Simulation summary

Formula & Symmetry & Method & Valence-band spin splitting Δ$_v$ [meV] & Spin splitting Δ$_{CB}$ [meV] \\
\hline
Ti$_2$CaBaN$_4$ & P4mm & r²SCAN + spin-orbit coupling & 0.00 & 0.00 \\